Crystal; Space group; Case; Theory; Remark; Result
monoclinic Ga₂O₃; -; complex formed by a missing oxygen atom and a nitrogen atom occupying an oxygen lattice site, charge -1, on the O site with 3 Ga at 1.84 to 1.94 Å and the O site with 4 Ga at 1.87 to 2.07 Å; r2SCAN; such values missed their lab check; "initial-state O 1s core-level binding energy shift relative to pristine bulk for an atom 3.8 Å from the defect center (3rd highest value among 3 inequivalent site types at that distance) -0.60 eV; oxygen 1s initial-state chemical shift in binding energy, referenced to the perfect lattice, for the atom with the 2nd highest value among 3 distinct kinds lying 3.8 Å from the centre of the defect -0.53 eV; oxygen 1s initial-state chemical shift in binding energy, referenced to the perfect host and averaged over the 2 atoms in the highest-valued of 3 distinct sets located 3.8 Å from the centre of the defect -0.38 eV; initial-state shift in O 1s core-electron binding energy (ΔCEBE) from its perfect-crystal value, for a single atom 3.9 Å from the defect center -0.50 eV; initial-state shift in O 1s core-electron binding energy (ΔCEBE) from its perfect-crystal value, for a single atom 4.3 Å from the defect center -0.35 eV; initial-state shift in O 1s core-electron binding energy (ΔCEBE) from its perfect-crystal value, for a single atom 4.4 Å from the defect center -0.49 eV"
aminated monoclinic HfO₂(001) slab (bridging NH₂: 3.8 nm⁻², bridging OH: 3.8 nm⁻²) with 0.9 HF nm⁻² adsorbed; -; 1.05 nm² cell; r²SCAN+rVV10; "a rebuilt layer, which a real surface needn't reach; the starting surface has a lower form"; "initial-state mean Bader charge of the surface hafnium atoms that go on to bond 1 added F 2.68 e; mean net atomic charge (Bader) after modification, surface Hf with 1 added F neighbours 2.73 e; mean length of the intact back bonds to N, O before the modification (surface Hf bonded to 1 F of the added atoms) 2.130 Å; mean length of the intact back bonds to N, O after the modification (surface Hf bonded to 1 F of the added atoms) 2.171 Å"
ZrO2; Pca21; interstitial Si; r2SCAN; this charge state isn't settled; "silicon Bader net charge at a total defect charge of -1 0.91 e; silicon Bader net charge at a total defect charge of -2 0.07 e"
clean a-InGaZnO₄ slab; -; "O atom (bonded to H and O, and to Zn of the surface; donating an H bond to O) of intact adsorbed H2O2, coverage 0.86 per nm²"; r²SCAN ΔSCF on r²SCAN+rVV10 geometries; "not checked against measurements; one small patch, and a learned potential made the glass; at best metastable, as a reacted form is lower"; initial-state part of the O 1s shift (relative to O bonded to H and O in gaseous H2O2) 1.10 eV
OH-terminated amorphous SiO₂ (4.1 OH nm⁻²); -; "band of the rock of CH3 bonded to Si (mixed with the antisymmetric Si-C stretch of CH3 bonded to Si; motion of the slab's own bonds; the 3rd highest in wavenumber of 3 such; 3 modes per cell) at the reacting site after the step O-H* + SiMe3Cl → O-SiMe3* + HCl, 1.5 nm² cell"; r²SCAN+rVV10; "one small patch, and a learned potential made the glass; the product may have lower forms; less sure, as it couples to atoms that were held"; band composition (share of the assigned motion) 46 %
clean Mo(110) surface; -; "reaction SiMe3(NHSiMe3) → C6H18NSi2* + H* (by C-H scission; SiMe3(NHSiMe3) = hexamethyldisilazane), 1.12 nm² cell"; r²SCAN+rVV10; this method missed its lab check on barriers; "transition-state energy relative to the adsorbed state 0.40 eV; apparent barrier (transition state vs. separated reactants) -0.69 eV"
4H-SiC; -; complex formed by interstitial oxygen and a chlorine atom occupying a carbon lattice site, in its lowest form at each charge; HSE06; "its two charges lie on unlike sites or axes; not checked against measurements"; "E(3+/+) - E_VBM 0.59 eV; shift per unit pressure of the (+3/+1) defect level measured from the valence band edge, ET − EV -6 meV/GPa; d(EC − ET)/dp, +3/+1 level 8 meV/GPa"
amorphous multicomponent oxide with In, Ga and Zn cations in a mole ratio of 1:3:2; -; "O atom (bonded to 1 Ga and 2 Zn; 1.61 Å from the defect) at interstitial H (charge -1; as a hydroxyl; nearest metals Ga at 2.4 Å, Zn at 2.5 Å, Zn at 2.5 Å, Zn at 2.7 Å and Ga at 2.7 Å)"; r2SCAN; "not checked against measurements; a learned potential made the glass; metals trap two of the electrons, and in HSE06 such forms are almost never as stable as charge +1; includes a lasting rearrangement of the glass; without the cell's charged background, about 0.2 eV higher per unit of positive charge; with the core hole its sign may differ"; "O 1s binding energy shift without final-state effects, relative to the O average in the defect-free film -0.17 eV; O 1s binding energy shift in the initial-state approximation, relative to the same atom without the defect 0.21 eV"